Relaxed structures from a DFT study of these cases, among others:
- the reaction O(surface) + 2 HF(g) → 2 F(surface) + H2O(g) on a rearranged form of fluorinated β-Ga2O3(010), with terminal F and bridging F, after replacing 0.7 O per nm² by 2 F each
- the reaction O(surface) + F2(g) → 2 F(surface) + 1/2 O2(g) on a rearranged form of fluorinated β-Ga2O3(010), with terminal F and bridging F, after replacing 0.7 O per nm² by 2 F each
- the removal of one surface atom as GaF3(g) on a rearranged form of fluorinated β-Ga2O3(010), with terminal F and bridging F, after replacing 0.7 O per nm² by 2 F each
- the reaction O(surface) + 2 HF(g) → 2 F(surface) + H2O(g) on a rearranged form of fluorinated β-Ga2O3(010), with terminal F and bridging F, after replacing 1.5 O per nm² by 2 F each
- the reaction O(surface) + F2(g) → 2 F(surface) + 1/2 O2(g) on a rearranged form of fluorinated β-Ga2O3(010), with terminal F and bridging F, after replacing 1.5 O per nm² by 2 F each
- the removal of one surface atom as GaF3(g) on a rearranged form of fluorinated β-Ga2O3(010), with terminal F and bridging F, after replacing 1.5 O per nm² by 2 F each
- the reaction O(surface) + 2 HF(g) → 2 F(surface) + H2O(g) on a rearranged form of fluorinated β-Ga2O3(010), with terminal F and bridging F, after replacing 2.2 O per nm² by 2 F each
- the reaction O(surface) + F2(g) → 2 F(surface) + 1/2 O2(g) on a rearranged form of fluorinated β-Ga2O3(010), with terminal F and bridging F, after replacing 2.2 O per nm² by 2 F each

They can include metastable forms and reference structures, such as a clean host or a free molecule. Learned potentials proposed many of the starting structures, and made any amorphous part.

The surface at one coverage (F38Ga48O53), relaxed in r2SCAN+rVV10 with the first 48 atoms held:
139
Lattice="11.595 0 0 -2.9132 11.8541 0 0 0 30" pbc="T T F"
F 0.421 1.846 2.002
F 6.207 1.847 2.006
F 2.45 10.017 2.001
F 8.243 10.016 2
F 1.438 5.93 2.186
F 7.235 5.929 2.186
F 4.337 5.929 2.371
F 10.134 5.93 2.371
Ga 0.072 5.023 3.224
Ga 5.868 5.022 3.224
Ga 2.802 6.839 3.224
Ga 8.6 6.838 3.224
F 1.545 0.019 3.572
F 7.342 0.02 3.572
Ga 1.18 1.976 3.566
Ga 6.975 1.976 3.567
O 1.456 3.825 3.609
F 4.438 3.794 3.647
O 7.253 3.825 3.608
F 10.237 3.793 3.646
O 1.418 8.035 3.608
O 7.216 8.034 3.609
F -1.565 8.067 3.646
F 4.232 8.066 3.645
Ga 1.692 9.885 3.566
Ga 7.489 9.884 3.566
F 1.327 11.842 3.574
F 7.126 11.844 3.573
O 0.003 5.939 4.832
O 2.871 5.923 4.832
O 5.801 5.938 4.832
O 8.669 5.922 4.832
O 2.711 2.022 4.922
O 8.508 2.022 4.923
Ga 2.882 4.02 4.894
Ga 8.68 4.019 4.893
Ga -0.009 7.841 4.893
Ga 5.79 7.84 4.894
O 0.161 9.838 4.921
O 5.959 9.839 4.92
Ga 4.268 1.071 5.055
Ga 10.066 1.071 5.054
O 0.104 1.823 5.086
O 5.9 1.823 5.087
O 2.77 10.037 5.085
O 8.567 10.038 5.085
Ga -1.396 10.79 5.053
Ga 4.402 10.79 5.053
O 1.53 3.835 6.416
O 4.164 3.96 6.372
O 9.98 3.98 6.375
Ga -0.014 4.899 6.402
Ga 5.747 4.891 6.41
Ga 8.696 6.946 6.418
Ga 2.909 6.97 6.41
O -1.315 7.877 6.385
O 4.504 7.893 6.374
O 7.149 8.017 6.442
Ga 1.323 1.84 6.537
Ga 7.133 1.865 6.519
O 7.316 3.853 6.473
O 1.352 8.006 6.455
Ga 1.534 9.993 6.527
Ga 7.343 10.028 6.517
O 4.277 0.055 6.584
O 10.048 0.074 6.588
O -1.378 11.798 6.58
O 4.41 11.813 6.584
Ga 2.926 3.978 7.83
Ga 8.813 4.07 7.842
Ga 5.743 7.871 7.807
O 0.098 5.933 7.916
Ga -0.153 7.798 7.872
O 0.1 9.797 7.939
O 5.899 9.83 7.932
O 0.151 1.916 8.047
O 2.776 2.022 7.982
O 5.933 1.958 8.024
O 8.581 2.081 7.985
O 2.937 5.932 7.991
O 5.761 5.938 7.993
O 8.531 5.919 7.954
O 2.75 9.912 8.03
O 8.544 9.945 8.012
Ga 4.345 1.06 8.133
Ga 10.148 1.078 8.139
Ga -1.448 10.803 8.141
Ga 4.331 10.807 8.134
O 1.638 3.988 9.248
F 4.354 3.99 9.186
F 10.176 3.899 9.321
F 4.372 7.92 9.272
Ga 7.161 2.14 9.421
Ga 1.317 5.816 9.413
O 1.119 7.837 9.407
O 6.999 7.908 9.361
F -1.424 7.966 9.386
Ga 1.515 9.72 9.438
Ga 7.335 9.765 9.43
Ga 1.395 2.193 9.493
O 7.622 3.979 9.518
Ga 4.3 5.852 9.481
Ga 7.291 5.99 9.465
O 1.427 0.056 9.639
O 7.267 0.096 9.635
O 1.444 11.818 9.632
O 7.207 11.829 9.649
O 2.816 5.994 10.625
O 5.724 6.128 10.652
O 5.925 9.824 10.742
F 2.743 1.798 10.819
F 5.909 1.934 10.843
F 8.591 1.955 10.793
Ga 9.081 4.07 10.815
F -0.037 6.066 10.802
O 0.149 9.86 10.763
F 2.886 9.994 10.796
F 8.641 9.991 10.83
F 0.069 1.929 10.852
O 8.569 5.867 10.913
Ga -0.175 8.017 10.886
Ga 5.766 0.037 10.99
Ga 11.577 0.041 11
Ga 5.733 7.989 10.979
Ga -0.053 11.707 10.985
Ga 5.753 11.658 10.99
F 4.34 0.076 12.2
F 10.106 0.083 12.194
Ga 2.782 6.784 12.229
F 1.27 7.837 12.234
F -1.516 7.929 12.204
F 4.237 7.969 12.158
F -1.508 11.772 12.223
F 4.315 11.823 12.199
F 7.143 7.904 12.304
F 9.788 3.805 12.369
Ga 8.621 6.797 12.444
F 2.906 5.99 13.747
F 8.664 6.241 14.063

The surface at one coverage (F40Ga48O52), relaxed in r2SCAN+rVV10 with the first 48 atoms held:
140
Lattice="11.595 0 0 -2.9132 11.8541 0 0 0 30" pbc="T T F"
F 0.421 1.846 2.002
F 6.207 1.847 2.006
F 2.45 10.017 2.001
F 8.243 10.016 2
F 1.438 5.93 2.186
F 7.235 5.929 2.186
F 4.337 5.929 2.371
F 10.134 5.93 2.371
Ga 0.072 5.023 3.224
Ga 5.868 5.022 3.224
Ga 2.802 6.839 3.224
Ga 8.6 6.838 3.224
F 1.545 0.019 3.572
F 7.342 0.02 3.572
Ga 1.18 1.976 3.566
Ga 6.975 1.976 3.567
O 1.456 3.825 3.609
F 4.438 3.794 3.647
O 7.253 3.825 3.608
F 10.237 3.793 3.646
O 1.418 8.035 3.608
O 7.216 8.034 3.609
F -1.565 8.067 3.646
F 4.232 8.066 3.645
Ga 1.692 9.885 3.566
Ga 7.489 9.884 3.566
F 1.327 11.842 3.574
F 7.126 11.844 3.573
O 0.003 5.939 4.832
O 2.871 5.923 4.832
O 5.801 5.938 4.832
O 8.669 5.922 4.832
O 2.711 2.022 4.922
O 8.508 2.022 4.923
Ga 2.882 4.02 4.894
Ga 8.68 4.019 4.893
Ga -0.009 7.841 4.893
Ga 5.79 7.84 4.894
O 0.161 9.838 4.921
O 5.959 9.839 4.92
Ga 4.268 1.071 5.055
Ga 10.066 1.071 5.054
O 0.104 1.823 5.086
O 5.9 1.823 5.087
O 2.77 10.037 5.085
O 8.567 10.038 5.085
Ga -1.396 10.79 5.053
Ga 4.402 10.79 5.053
Ga -0.022 4.852 6.331
Ga 5.765 4.875 6.349
Ga 2.905 7.068 6.302
Ga 8.692 7.081 6.284
O 4.159 3.989 6.384
O 9.95 4.002 6.382
O -1.276 7.865 6.404
O 4.524 7.88 6.413
Ga 1.357 1.843 6.504
Ga 7.142 1.85 6.534
O 1.554 3.852 6.471
O 7.343 3.871 6.463
O 1.33 7.998 6.462
O 7.118 8.008 6.473
Ga 1.538 9.986 6.537
Ga 7.316 9.995 6.541
O 4.263 0.048 6.585
O 10.034 0.044 6.572
O -1.364 11.794 6.573
O 4.418 11.793 6.596
F 2.874 5.962 7.804
F 8.65 5.99 7.794
O 2.795 2.048 7.926
Ga 3.024 4.012 7.928
Ga 8.785 4.051 7.901
O 0.127 5.877 7.867
O 5.832 5.89 7.901
O 0.113 1.923 7.963
O 5.925 1.981 8.015
O 8.577 2.078 7.953
Ga -0.178 7.742 7.984
Ga 5.633 7.78 8.005
O 0.086 9.723 7.955
O 5.894 9.755 8.026
O 2.748 9.922 8.02
O 8.552 9.939 7.994
Ga 10.12 1.037 8.141
Ga -1.441 10.784 8.138
Ga 4.357 1.048 8.152
Ga 4.344 10.795 8.174
O 10.091 4.076 9.318
Ga 1.381 1.907 9.351
Ga 7.18 2.062 9.448
O 1.633 3.859 9.437
O 4.196 4.014 9.413
O 7.413 3.992 9.403
Ga 0.114 4.923 9.431
Ga 5.789 4.877 9.446
Ga 1.43 9.864 9.413
O -1.275 7.67 9.549
O 1.421 7.946 9.533
O 7.169 7.961 9.547
Ga 7.362 9.921 9.463
O 1.609 0.053 9.56
O 4.507 7.827 9.575
O 1.474 11.799 9.635
O 7.086 11.791 9.605
O 7.261 0.072 9.65
F 2.896 1.923 10.644
F -0.016 1.996 10.631
Ga 2.96 7.637 10.653
Ga 8.777 7.638 10.667
F 8.738 9.621 10.726
F 5.818 1.897 10.81
O 8.485 2.13 10.815
O 0.135 9.867 10.829
F 2.916 9.917 10.801
Ga 9.113 3.854 10.872
F 2.813 5.804 10.9
F 5.878 5.9 10.95
Ga 5.831 0.01 11.012
Ga 3.019 3.9 10.998
F 0.123 5.895 10.954
Ga 5.824 7.867 10.972
Ga 0.012 7.976 10.98
F 6.029 9.916 10.974
Ga 8.922 0.341 11.101
F 8.718 5.668 11.12
Ga -0.185 11.661 11.083
F 7.358 7.748 12.042
F 1.597 7.833 12.031
F 1.486 3.436 12.112
F -1.495 7.766 12.077
F 4.302 7.878 12.058
F 4.343 0.048 12.162
F 10.343 3.543 12.215
F 4.261 3.856 12.22
F 4.453 11.817 12.159
F 1.492 0.521 12.276
F 10.252 0.633 12.348
Ga 0.151 2.056 12.493
F 0.129 2.07 14.208

The surface at one coverage (F40Ga48O52), relaxed in r2SCAN+rVV10 with the first 48 atoms held:
140
Lattice="11.595 0 0 -2.9132 11.8541 0 0 0 30" pbc="T T F"
F 0.421 1.846 2.002
F 6.207 1.847 2.006
F 2.45 10.017 2.001
F 8.243 10.016 2
F 1.438 5.93 2.186
F 7.235 5.929 2.186
F 4.337 5.929 2.371
F 10.134 5.93 2.371
Ga 0.072 5.023 3.224
Ga 5.868 5.022 3.224
Ga 2.802 6.839 3.224
Ga 8.6 6.838 3.224
F 1.545 0.019 3.572
F 7.342 0.02 3.572
Ga 1.18 1.976 3.566
Ga 6.975 1.976 3.567
O 1.456 3.825 3.609
F 4.438 3.794 3.647
O 7.253 3.825 3.608
F 10.237 3.793 3.646
O 1.418 8.035 3.608
O 7.216 8.034 3.609
F -1.565 8.067 3.646
F 4.232 8.066 3.645
Ga 1.692 9.885 3.566
Ga 7.489 9.884 3.566
F 1.327 11.842 3.574
F 7.126 11.844 3.573
O 0.003 5.939 4.832
O 2.871 5.923 4.832
O 5.801 5.938 4.832
O 8.669 5.922 4.832
O 2.711 2.022 4.922
O 8.508 2.022 4.923
Ga 2.882 4.02 4.894
Ga 8.68 4.019 4.893
Ga -0.009 7.841 4.893
Ga 5.79 7.84 4.894
O 0.161 9.838 4.921
O 5.959 9.839 4.92
Ga 4.268 1.071 5.055
Ga 10.066 1.071 5.054
O 0.104 1.823 5.086
O 5.9 1.823 5.087
O 2.77 10.037 5.085
O 8.567 10.038 5.085
Ga -1.396 10.79 5.053
Ga 4.402 10.79 5.053
O 9.973 3.945 6.343
O 1.518 3.85 6.418
O 4.168 3.951 6.36
Ga -0.037 4.882 6.394
Ga 5.742 4.888 6.398
Ga 2.931 6.982 6.404
Ga 8.716 6.966 6.418
O -1.286 7.873 6.379
O 4.521 7.903 6.366
O 1.358 7.996 6.42
O 7.167 8.017 6.426
Ga 1.323 1.837 6.542
Ga 7.107 1.836 6.528
O 7.311 3.841 6.464
Ga 1.547 10.012 6.55
Ga 7.361 10.029 6.539
O 4.271 0.064 6.588
O 10.051 0.08 6.594
O -1.382 11.796 6.585
O 4.412 11.803 6.586
Ga 2.936 3.98 7.824
Ga 8.77 3.978 7.781
Ga -0.056 7.853 7.845
Ga 5.742 7.905 7.827
O 5.935 1.924 8.045
O 0.135 1.953 8.05
O 2.764 2.027 7.983
O 8.559 2.057 8.02
O -0.064 5.888 7.989
O 2.941 5.922 7.968
O 5.822 5.935 7.968
O 8.638 5.87 7.994
O 0.118 9.808 7.991
O 2.738 9.921 8.044
O 5.907 9.857 7.976
O 8.545 9.97 8.041
Ga 4.319 10.792 8.138
Ga 4.332 1.046 8.156
Ga 10.155 1.062 8.155
Ga -1.438 10.803 8.152
F 4.355 4.011 9.148
F 10.031 3.987 9.204
O 1.673 4.055 9.242
F -1.464 7.776 9.176
O 1.251 7.773 9.22
F 4.347 7.811 9.166
O 7.037 7.914 9.227
F 7.361 3.943 9.308
Ga 4.395 5.895 9.402
Ga 7.156 2.045 9.469
Ga 1.359 2.277 9.492
Ga -1.41 5.881 9.522
Ga 1.437 5.908 9.474
Ga 7.26 6.11 9.496
Ga 1.568 9.55 9.523
Ga 7.325 9.69 9.473
O 1.443 0.067 9.641
O 7.267 0.036 9.65
O 1.438 11.81 9.651
O 7.225 11.815 9.659
O 5.783 5.833 10.632
F 2.971 6.022 10.631
O 8.707 5.956 10.646
O 0.017 5.781 10.727
F 0.075 1.931 10.849
F 2.737 1.906 10.791
F 8.542 1.91 10.792
F 0.088 9.961 10.763
F 5.941 9.973 10.826
Ga 2.901 0.006 10.948
F 5.906 1.849 10.864
O 2.796 9.876 10.921
F 8.589 9.964 10.868
Ga 0.018 0.023 10.989
Ga 8.71 0.004 11.002
Ga 2.865 11.766 11.022
F 4.308 0.093 12.213
F 10.161 0.113 12.207
F 1.4 7.75 12.174
F -1.456 11.786 12.195
F 4.363 11.78 12.218
F 4.437 7.818 12.254
Ga 5.637 6.308 12.408
Ga 8.734 6.47 12.396
Ga 2.889 8.791 12.382
Ga 0.056 6.313 12.464
F -1.353 7.626 12.48
F 9.996 5.28 13.009
O 7.188 6.881 13.081
F 4.608 5.236 13.293
F 0.946 5.744 13.821
F 2.893 9.572 13.917

The surface at one coverage (F40Ga48O52), relaxed in r2SCAN+rVV10 with the first 48 atoms held:
140
Lattice="11.595 0 0 -2.9132 11.8541 0 0 0 30" pbc="T T F"
F 0.421 1.846 2.002
F 6.207 1.847 2.006
F 2.45 10.017 2.001
F 8.243 10.016 2
F 1.438 5.93 2.186
F 7.235 5.929 2.186
F 4.337 5.929 2.371
F 10.134 5.93 2.371
Ga 0.072 5.023 3.224
Ga 5.868 5.022 3.224
Ga 2.802 6.839 3.224
Ga 8.6 6.838 3.224
F 1.545 0.019 3.572
F 7.342 0.02 3.572
Ga 1.18 1.976 3.566
Ga 6.975 1.976 3.567
O 1.456 3.825 3.609
F 4.438 3.794 3.647
O 7.253 3.825 3.608
F 10.237 3.793 3.646
O 1.418 8.035 3.608
O 7.216 8.034 3.609
F -1.565 8.067 3.646
F 4.232 8.066 3.645
Ga 1.692 9.885 3.566
Ga 7.489 9.884 3.566
F 1.327 11.842 3.574
F 7.126 11.844 3.573
O 0.003 5.939 4.832
O 2.871 5.923 4.832
O 5.801 5.938 4.832
O 8.669 5.922 4.832
O 2.711 2.022 4.922
O 8.508 2.022 4.923
Ga 2.882 4.02 4.894
Ga 8.68 4.019 4.893
Ga -0.009 7.841 4.893
Ga 5.79 7.84 4.894
O 0.161 9.838 4.921
O 5.959 9.839 4.92
Ga 4.268 1.071 5.055
Ga 10.066 1.071 5.054
O 0.104 1.823 5.086
O 5.9 1.823 5.087
O 2.77 10.037 5.085
O 8.567 10.038 5.085
Ga -1.396 10.79 5.053
Ga 4.402 10.79 5.053
O 1.526 3.818 6.423
O 4.162 3.951 6.368
O 9.984 3.961 6.375
Ga -0.019 4.884 6.383
Ga 5.755 4.863 6.377
Ga 2.902 6.975 6.401
Ga 8.697 6.976 6.387
O -1.315 7.899 6.37
O 4.487 7.92 6.359
O 1.351 8.004 6.446
Ga 7.133 1.868 6.538
O 7.319 3.845 6.468
O 7.134 8.042 6.459
Ga 1.54 9.996 6.538
Ga 7.347 10.034 6.511
O 4.277 0.058 6.588
O 10.051 0.071 6.597
Ga 1.314 1.827 6.55
O -1.385 11.79 6.587
O 4.419 11.811 6.588
Ga 2.924 3.952 7.827
Ga 5.692 7.913 7.807
Ga 8.856 4.066 7.876
O 0.085 5.925 7.882
O 8.533 5.93 7.883
O 5.749 5.968 7.921
Ga -0.148 7.799 7.861
O 0.117 9.783 7.938
O 2.768 2.004 8
O 8.58 2.083 7.988
O 2.926 5.919 7.978
O 5.892 9.846 8.007
O 2.762 9.904 8.025
O 8.547 9.942 8.005
O 0.141 1.899 8.078
O 5.937 1.937 8.053
Ga -1.427 10.776 8.14
Ga 4.345 1.036 8.158
Ga 10.127 1.07 8.159
Ga 4.314 10.839 8.157
F 4.357 3.996 9.162
O 1.66 3.988 9.272
Ga 7.239 5.953 9.29
F 4.353 7.865 9.251
F -1.414 7.969 9.345
F 10.094 3.944 9.406
O 7.573 4.059 9.444
Ga 1.299 5.809 9.364
Ga 4.312 5.862 9.409
O 1.131 7.799 9.386
O 6.96 7.923 9.406
Ga 7.339 9.763 9.406
Ga 1.386 2.19 9.517
Ga 7.128 2.191 9.482
Ga 1.562 9.666 9.481
O 1.43 11.766 9.631
O 1.415 -0.001 9.653
O 7.298 0.072 9.67
O 7.173 11.771 9.685
F 2.856 6.012 10.566
O 5.757 6 10.558
F 8.708 6.11 10.584
F 2.717 1.759 10.823
F 5.817 1.846 10.837
O 8.516 2.104 10.837
F 0.05 6.033 10.754
O 0.117 9.792 10.777
F 0.05 1.87 10.866
Ga 8.895 3.904 10.932
Ga -0.206 7.943 10.891
F 5.947 9.698 10.91
O 2.886 9.905 10.861
F 8.558 9.925 10.855
Ga 8.705 0.293 11.032
Ga -0.034 11.654 10.983
Ga -2.898 11.823 11.015
Ga 2.883 11.793 11.003
Ga 5.937 7.751 11.101
F 4.33 0.028 12.209
F 10.14 0.044 12.221
F 7.658 4.649 12.211
F 10.041 4.666 12.152
F -1.514 7.607 12.165
F 1.338 7.812 12.202
F 4.399 7.885 12.167
F -1.494 11.707 12.235
F 4.391 11.78 12.22
F 7.308 7.538 12.316
Ga 2.809 8.877 12.344
Ga 8.78 6.211 12.552
F 2.925 9.551 13.921
F 8.862 6.292 14.27

The surface at one coverage (F44Ga48O50), relaxed in r2SCAN+rVV10 with the first 48 atoms held:
142
Lattice="11.595 0 0 -2.9132 11.8541 0 0 0 30" pbc="T T F"
F 0.421 1.846 2.002
F 6.207 1.847 2.006
F 2.45 10.017 2.001
F 8.243 10.016 2
F 1.438 5.93 2.186
F 7.235 5.929 2.186
F 4.337 5.929 2.371
F 10.134 5.93 2.371
Ga 0.072 5.023 3.224
Ga 5.868 5.022 3.224
Ga 2.802 6.839 3.224
Ga 8.6 6.838 3.224
F 1.545 0.019 3.572
F 7.342 0.02 3.572
Ga 1.18 1.976 3.566
Ga 6.975 1.976 3.567
O 1.456 3.825 3.609
F 4.438 3.794 3.647
O 7.253 3.825 3.608
F 10.237 3.793 3.646
O 1.418 8.035 3.608
O 7.216 8.034 3.609
F -1.565 8.067 3.646
F 4.232 8.066 3.645
Ga 1.692 9.885 3.566
Ga 7.489 9.884 3.566
F 1.327 11.842 3.574
F 7.126 11.844 3.573
O 0.003 5.939 4.832
O 2.871 5.923 4.832
O 5.801 5.938 4.832
O 8.669 5.922 4.832
O 2.711 2.022 4.922
O 8.508 2.022 4.923
Ga 2.882 4.02 4.894
Ga 8.68 4.019 4.893
Ga -0.009 7.841 4.893
Ga 5.79 7.84 4.894
O 0.161 9.838 4.921
O 5.959 9.839 4.92
Ga 4.268 1.071 5.055
Ga 10.066 1.071 5.054
O 0.104 1.823 5.086
O 5.9 1.823 5.087
O 2.77 10.037 5.085
O 8.567 10.038 5.085
Ga -1.396 10.79 5.053
Ga 4.402 10.79 5.053
Ga 2.908 7.07 6.297
Ga 8.706 7.069 6.297
O 4.146 4.019 6.401
O 9.944 4.018 6.4
Ga -0.032 4.88 6.352
Ga 5.766 4.879 6.352
O -1.264 7.863 6.421
O 4.534 7.864 6.421
Ga 1.351 1.851 6.499
Ga 7.148 1.85 6.499
O 1.541 3.872 6.465
O 7.339 3.872 6.465
O 1.332 7.998 6.479
O 7.13 7.998 6.479
Ga 1.545 9.982 6.548
Ga 7.343 9.983 6.548
O 4.248 0.03 6.568
O 10.045 0.031 6.567
O -1.363 11.798 6.578
O 4.435 11.797 6.578
F 2.844 5.99 7.813
F 8.641 5.989 7.813
O 0.076 1.952 7.942
O 5.874 1.952 7.942
O 2.779 2.07 7.908
O 8.576 2.07 7.908
Ga 2.984 4.04 7.93
Ga 8.782 4.039 7.929
O 0.068 5.88 7.92
O 5.865 5.88 7.919
Ga -0.16 7.772 8.012
Ga 5.638 7.773 8.012
O 0.133 9.73 8.028
O 5.931 9.731 8.027
O 2.814 9.922 7.988
O 8.612 9.923 7.988
Ga 4.313 1.008 8.147
Ga 10.11 1.008 8.147
Ga -1.393 10.81 8.165
Ga 4.404 10.809 8.164
Ga 1.345 1.923 9.315
Ga 7.142 1.922 9.315
O 1.587 3.89 9.409
O 7.384 3.89 9.411
O 4.143 4.107 9.445
O 9.94 4.107 9.445
Ga -0.001 4.846 9.449
Ga 5.797 4.847 9.449
Ga 1.625 9.937 9.448
Ga 7.424 9.938 9.448
O 1.604 0.081 9.594
O 7.401 0.08 9.594
O -1.236 7.758 9.61
O 4.562 7.76 9.61
O 1.41 8.014 9.608
O 7.208 8.015 9.608
O 1.344 11.77 9.608
O 7.141 11.771 9.609
F 2.918 2.028 10.541
F 8.715 2.028 10.541
F -0.037 2.078 10.59
F 5.759 2.075 10.59
Ga 3.014 7.742 10.736
Ga 8.812 7.741 10.736
F 2.966 9.686 10.771
F 8.764 9.686 10.772
Ga 2.935 0.104 11.035
Ga 8.732 0.104 11.035
Ga 3 3.962 11.009
Ga 8.795 3.961 11.009
F 0.149 5.85 10.972
F 5.946 5.853 10.971
Ga 0.071 7.809 10.998
Ga 5.869 7.811 10.998
F 2.915 5.848 11.092
F 8.71 5.846 11.093
F 0.188 10.008 11.056
F 5.986 10.007 11.057
F 1.555 3.506 12.088
F 7.348 3.502 12.088
F 1.569 7.831 12.106
F 7.367 7.831 12.106
F -1.409 7.854 12.124
F 4.388 7.856 12.124
F 1.51 0.621 12.185
F 4.322 0.623 12.231
F 7.31 0.62 12.185
F 10.121 0.623 12.232
F 4.401 3.483 12.159
F 10.196 3.483 12.157
Ga -0.011 1.974 12.425
Ga 5.787 1.978 12.425
F 0.091 2.098 14.125
F 5.885 2.089 14.126

The surface at one coverage (F44Ga48O50), relaxed in r2SCAN+rVV10 with the first 48 atoms held:
142
Lattice="11.595 0 0 -2.9132 11.8541 0 0 0 30" pbc="T T F"
F 0.421 1.846 2.002
F 6.207 1.847 2.006
F 2.45 10.017 2.001
F 8.243 10.016 2
F 1.438 5.93 2.186
F 7.235 5.929 2.186
F 4.337 5.929 2.371
F 10.134 5.93 2.371
Ga 0.072 5.023 3.224
Ga 5.868 5.022 3.224
Ga 2.802 6.839 3.224
Ga 8.6 6.838 3.224
F 1.545 0.019 3.572
F 7.342 0.02 3.572
Ga 1.18 1.976 3.566
Ga 6.975 1.976 3.567
O 1.456 3.825 3.609
F 4.438 3.794 3.647
O 7.253 3.825 3.608
F 10.237 3.793 3.646
O 1.418 8.035 3.608
O 7.216 8.034 3.609
F -1.565 8.067 3.646
F 4.232 8.066 3.645
Ga 1.692 9.885 3.566
Ga 7.489 9.884 3.566
F 1.327 11.842 3.574
F 7.126 11.844 3.573
O 0.003 5.939 4.832
O 2.871 5.923 4.832
O 5.801 5.938 4.832
O 8.669 5.922 4.832
O 2.711 2.022 4.922
O 8.508 2.022 4.923
Ga 2.882 4.02 4.894
Ga 8.68 4.019 4.893
Ga -0.009 7.841 4.893
Ga 5.79 7.84 4.894
O 0.161 9.838 4.921
O 5.959 9.839 4.92
Ga 4.268 1.071 5.055
Ga 10.066 1.071 5.054
O 0.104 1.823 5.086
O 5.9 1.823 5.087
O 2.77 10.037 5.085
O 8.567 10.038 5.085
Ga -1.396 10.79 5.053
Ga 4.402 10.79 5.053
O 9.97 3.955 6.349
O 1.52 3.841 6.415
O 4.171 3.942 6.353
Ga -0.034 4.882 6.391
Ga 5.744 4.888 6.397
Ga 2.931 6.989 6.395
Ga 8.715 6.961 6.432
O -1.291 7.875 6.379
O 4.517 7.912 6.361
O 1.359 8.002 6.42
O 7.169 8.014 6.42
Ga 1.322 1.833 6.542
Ga 7.112 1.843 6.527
O 7.317 3.847 6.469
Ga 1.547 10.009 6.545
Ga 7.36 10.028 6.543
O 4.275 0.059 6.586
O 10.051 0.082 6.595
O -1.382 11.792 6.586
O 4.412 11.806 6.587
Ga 2.945 3.956 7.813
Ga 8.777 3.998 7.793
Ga -0.063 7.839 7.843
Ga 5.749 7.891 7.818
O 5.808 5.936 7.947
O 5.942 1.928 8.046
O 2.77 2.008 7.98
O 8.567 2.068 8.025
O -0.054 5.891 7.968
O 2.931 5.914 7.957
O 8.64 5.885 8.042
O 0.115 9.807 7.994
O 5.908 9.852 7.973
O 8.539 9.968 8.047
O 0.14 1.943 8.055
O 2.737 9.93 8.05
Ga 4.327 10.792 8.136
Ga 4.344 1.042 8.15
Ga 10.155 1.06 8.159
Ga -1.446 10.801 8.151
F 4.357 4.005 9.133
O 1.694 4.033 9.23
F 10.018 4.014 9.229
F -1.465 7.784 9.174
O 1.256 7.774 9.22
F 4.342 7.811 9.152
O 7.039 7.904 9.207
F 7.371 3.961 9.323
Ga 1.429 5.889 9.403
Ga 4.386 5.898 9.355
Ga 7.173 2.07 9.464
Ga 1.369 2.261 9.494
Ga 1.542 9.55 9.493
Ga 7.324 9.671 9.489
O 7.257 0.046 9.648
O 1.455 0.052 9.65
Ga 10.136 5.907 9.6
Ga 7.295 6.132 9.589
O 1.446 11.812 9.654
O 7.226 11.82 9.664
O 5.748 5.802 10.594
F 2.961 6.006 10.634
O 0.049 5.753 10.653
F 2.751 1.892 10.802
F 8.536 1.902 10.801
O 8.706 6.012 10.792
F 0.161 9.949 10.783
F 2.819 9.935 10.847
F 5.919 9.977 10.799
F 0.094 1.918 10.859
F 5.902 1.896 10.851
F 8.593 9.967 10.865
Ga 0.017 0.013 10.998
Ga -0.009 11.845 10.956
Ga 2.869 11.833 11
Ga 5.794 11.851 11.003
F 4.341 0.067 12.205
F 10.155 0.103 12.21
F -1.257 7.728 12.202
F 7.069 7.719 12.161
F -1.445 11.771 12.198
F 4.331 11.772 12.2
Ga 0.062 6.431 12.328
Ga 5.731 6.426 12.299
F 1.494 7.724 12.337
F 4.335 7.734 12.368
Ga 8.703 6.595 12.614
F -1.33 5.423 13.041
F 7.116 5.414 13.002
F 1.488 5.507 13.185
F 4.309 5.492 13.154
Ga 2.909 6.793 13.218
F 8.669 7.242 14.233
F 2.903 7.402 14.833
